Compound & Space group & System & Theory & Result \\
\hline
tetragonal GeSb$_{2}$Se$_{2}$Te$_{2}$ & I-4m2 & at a pressure of 2 GPa & DFT (r2SCAN) & V/N 27.4 A^3/atom \\
TiSSe & - & sheet, on the lattice of SnSSe & DFT (PBEsol) & ionization potential (IP) 6.05 eV \\